First-principles data

compound, system, functional, remark, result
gaseous HfCp(NMe2)3, name: (cyclopentadienyl)tris(dimethylamido)hafnium, binary-encounter-Bethe (BEB) theory on G0W0 levels//ωB97X-D3(BJ), not checked against measurements, "k_ion (Maxwellian electrons, kBT = 2 eV) 2.1e-15 m³/s; k_ion (Maxwellian electrons, kBT = 3 eV) 1.3e-14 m³/s; k_ion (Maxwellian electrons, kBT = 5 eV) 7.1e-14 m³/s; k_ion (Maxwellian electrons, kBT = 10 eV) 3.3e-13 m³/s"
"attack of aqueous HF2⁻, accompanied by NH4⁺, that breaks the Ge–Ge bond of the Ge cluster model Ge(GeH3)3-GeH3", "3 further explicit waters, etchant at 1 mol/L, its parts already together, direct path with no adduct", ωB97M-V/SMD//B3LYP-D4, this method missed its lab check; ωB97M-V's barriers for Ge and SiGe are far above those from measured etch rates, ΔE‡_elec(gas) contribution to ΔG‡ (25 °C) 122.2 kJ/mol; continuum solvation component of the Gibbs free energy barrier at 25 °C -9.8 kJ/mol; ΔZPVE term in ΔG‡ (25 °C) 1.3 kJ/mol; thermal correction to ΔH‡ at 25 °C (ZPE not included) 3.3 kJ/mol; contribution of the entropy of activation to ΔG‡ at 25 °C (−TΔS‡) 50.0 kJ/mol